Simulation summary

Formula, System, Method, Remark, Energy relative to AcB CaB stacking [meV per unit cell], Vertical distance between the nearest atomic planes of adjacent layers [Å]
bilayer of ZrSSe (S-Zr-Se from the bottom) on ZrSSe (Se-Zr-S from the bottom) in AcB BcA stacking, "stacking written from the bottom layer up, anion sites capitalized", optB86b-vdW, not checked against measurements; sensitive to the choice of valence shells, 61.16, 3.453